DFT results

## TiTaCo6 (space group P4/mmm), +2% uniaxial strain along [100], other dimensions held
PBEsol results
avg. NN distance r_NN: 2.503 Å
shortest Co–neighbor distance in the first coordination shell: 2.492 Å
maximum first-shell Co–neighbour separation r_max: 2.560 Å

## YPbPS (space group P4/mmm), -4.5% biaxial strain in the (001) plane
PW91 results
D(E) averaged from about 0.2 eV below to about 0.2 eV above E_F: 0.054 states/eV per atom
total energy per atom referenced to zero strain: 70.67 meV per atom
average in-plane normal stress (+ tensile, − compressive): -11.25 GPa

## HgBa2Ca2Cu3O8 (space group P4/mmm), +1% biaxial strain in the (001) plane, other dimensions held
PET-OMAD-S (machine-learned potential) results
total energy per atom referenced to zero strain: 2.635 meV per atom
average in-plane normal stress (+ tensile, − compressive): 2.812 GPa

## VAl2P3O12 (space group C2)
PBE+U results
net magnetization: 0.11 μ_B/atom

## Li2CS3 (space group C2/m)
r2SCAN results
calculated E_gap: 0.93 eV

## W2Mo2Ge3Si5 (space group Pm), +3% uniaxial strain along [010]
PBEsol results
remark: doubtful: the average over energy may be far from the value at the Fermi level itself, and can even change the other way
D(E) averaged from about 0.4 eV below to about 0.4 eV above E_F: 0.166 states/eV per atom

## GaAlB2N4 (space group Amm2), -1% uniaxial strain along [100]
PBEsol results
m_h* (harmonic average over directions): 0.628 m₀
total energy per atom referenced to zero strain: 1.386 meV per atom
uniaxial stress (tension positive): -5.132 GPa

## MgCdSe2 (space group R3m), +0.5% biaxial strain in the (10-10) plane
PBE results
atomic volume: 28.4 Å³/atom